With r2SCAN+rVV10, we obtain for the reaction Si-CH3 + H2S → Si-SH + CH4 of one molecule with one Si-CH3 bond in porous low-k organosilicate glass (SiCOH) with two methyl groups per three Si atoms (simulated as Si27C18O45H54) (at one 1.84 Å bond picked as typical, with the attacked Si bonded to O at 1.62, O at 1.62, O at 1.64 and C at 1.84 Å, and the leaving C to H at 1.09, H at 1.09, H at 1.09 and Si at 1.84 Å at angles of 111°, 111° and 111° to the bond) (remark: this method missed its lab check on reaction energies; the glass is a bond-switching model) a reaction energy E_rxn (w.r.t. the isolated molecule and bare glass, by-product outgassed, negative if downhill) of -0.61 eV.
Calculations on a vanadium-for-silicon substitution neighboring a phosphorus-for-silicon substitution in 4H-SiC (4H polytype, charge 0, spin 1, on the quasi-cubic site of Si and the quasi-cubic site of Si, about C1 symmetry, nucleus: Si with 4 C at 1.83 to 1.93 Å, 3.08 Å from the atom with the most spin) with PBEsol on HSE06 geometries (remark: the isotropic part lacks core polarization) yield a Fermi-contact hyperfine coupling a for silicon-29 of -24.6 MHz and an axial spin-dipolar term b of the ²⁹Si A-tensor (A∥ = a_iso + 2b) of -0.67 MHz.
With rev-vdW-DF2, we obtain for the band of the Zn-C stretch of CH2 bonded to C and Zn (mixed with the bend of OH bonded to Hf and Si; one mode per cell) at the reacting site after the step Hf-O-H* + ZnEt2 → Hf-O-ZnEt* + C2H6 (earlier: HfCl4 binds at O-H and loses Cl as HCl, then H2O replaces the grafted group's Cl with OH, releasing HCl (three times)) on α-cristobalite SiO2(101) surface with 4.9 single silanol groups per nm² (A_cell = 1.6 nm²) (remark: not checked against measurements; the product may have lower forms; less sure, as it couples to atoms that were held) an infrared intensity per cell for polarization perpendicular to the surface of 27 km/mol.
Calculations on an O atom (bonded to 1 In and 3 Zn; 3.81 Å from the defect) at interstitial H (charge +1; as a hydroxyl; nearest metals In at 2.6 Å, Zn at 2.7 Å, In at 2.7 Å, Ga at 2.7 Å and In at 3.0 Å) in amorphous In-Ga-Zn oxide (In:Ga:Zn = 2:1:2) with r²SCAN (remark: such values missed their lab check; a learned potential made the glass) yield an oxygen-17 quadrupolar coupling C_Q of -1.81 MHz and a quadrupolar asymmetry parameter ηQ of 0.68.
With r2SCAN+rVV10, we obtain for polar orthorhombic (Pca21) Hf0.5Zr0.5O2 with Zn on 3.12% of the cation sites and compensating vacancies on 1.56% of the O sites ((111) film at -2% biaxial strain, one quasi-random Zr16Hf15ZnO63 cell, uniform polarization reversal with the polar and spacer layers swapping roles) (remark: this method missed its lab check; real films switch at far lower fields) an Ec,int from the path's maximum slope, forward direction of 9.7 MV/cm and a backward intrinsic coercive field (maximum-slope estimate from the switching path) of 6.2 MV/cm.
With BEEF-vdW on rev-vdW-DF2 geometries, we obtain for an ordered monolayer of the thiol C18H38S (R-SH → RS* + ½ H2, R = octadecyl) on bare β-Mo2N(001) (packing density 5.54 molecules/nm², 1 per supercell) (remark: not checked against measurements; r2SCAN+rVV10's magnetism here may be an artefact; the uncoated surface has a lower, rebuilt form) an average reaction energy per adsorbate (uncoated surface and gas as reference, negative = favourable) of -2.54 eV.
With HSE06, we obtain for an oxygen–molybdenum defect pair (O_i–Mo_In) in bixbyite In2O3 (lowest formation energy configuration for each q) (remark: an unsure charge correction; not checked against measurements) a pressure dependence of the (+3/+1) level above EV, d(ET − EV)/dP of -15 meV/GPa and a pressure coefficient of EC − ε(+3/+1) of 52 meV/GPa.
With r2SCAN ΔSCF, we obtain for a sulfur–beryllium defect pair (S_As–Be_Ga) in zinc blende GaAs (charge 0, atom: As with 1 Be at 2.30 Å and 3 Ga at 2.44 to 2.46 Å, 2.3 Å from the defect) (remark: such values missed their lab check; one k-point can split like atoms by about 0.3 eV) an As 3d BE shift vs. pristine crystal of -0.22 eV, an initial-state term of ΔEB(As 3d) (defective minus perfect crystal) of -0.27 eV and a final-state contribution to the As 3d core-level shift relative to the perfect crystal of 0.05 eV.
With optB88-vdW//rev-vdW-DF2, we obtain for H loss from SiH4* to give SiH3* and H* on the Si-terminated (110) facet of Mo3Si already carrying 17.7 F adatoms per nm² (lateral cell area: 1.35 nm²) (remark: the same calculation in rev-vdW-DF2 missed its lab check on clean surfaces' barriers; the barrier may be too high, as the path starts above the reactants' lowest state; the surface itself rearranges; the layer rearranges into a higher form than its reference, and a lower one may exist; it binds differently on the clean surface) a coverage-induced shift of the transition-state energy from its clean-surface value, both relative to the gas phase of 3.05 eV.
Calculations on the elementary step *SiClI → *SiCl + *I over Sc/Si-terminated ScSi(010) (lattice parameters ordered c < a < b) with r2SCAN+rVV10//rev-vdW-DF2 (remark: the same calculation in rev-vdW-DF2 missed its lab check) yield an activation energy from the adsorbed reactant of 0.28 eV.
With r2SCAN+rVV10, we obtain for the band of the rock of CH3 bonded to Al (mixed with the antisymmetric Al-O stretch of O bonded to three Al; bend of OH bonded to two Al; the highest in wavenumber of 3 such; one mode per cell) at the reacting site after the step O-SiMe3* + Al2Me6 → O-Al2Me5* + SiMe4 (earlier: SiMe3(NMe2) binds at O-H and loses NMe2 as HNMe2) on hydroxylated α-Al2O3(0001), with 15.3 bridging OH per nm² (1.4 nm² cell) (remark: such values missed their lab check in r2SCAN+rVV10; the product may have lower forms) a ν̃_harm of 823 cm^-1.
Calculations on tungsten at an interstitial site (W_i) in MgZn7Se8 (F-43m) (atomically ordered alloy) with r2SCAN with HSE06 band edges (remark: a lower state may be missing; spin-orbit coupling matters here, and is left out; less sure for a partly filled d or f shell; the host's gap may be too narrow) yield a charge-state transition level (2+/+) referenced to the VBM of 1.52 eV, a charge-state transition level (2+/+) under the CBM of 0.97 eV, a charge-state transition level (+/0) referenced to the VBM of 2.25 eV and a charge-state transition level (+/0) under the CBM of 0.25 eV.